First-principles data

## low-density a-InGaZnO4 model with ρ = 5.53 g·cm⁻³, O atom (bonded to 1 In, 1 Ga and 2 Zn; 2.72 Å from the defect) at interstitial H (charge +1; as a hydroxyl; nearest metals In at 2.6 Å, In at 2.7 Å, Zn at 2.8 Å, Zn at 3.0 Å and In at 3.1 Å)
HSE06 on r²SCAN geometries results
remark: such values missed their lab check; a learned potential made the glass; the sign means little, as η is near 1
nuclear quadrupole coupling constant C_Q of ¹⁷O: 1.66 MHz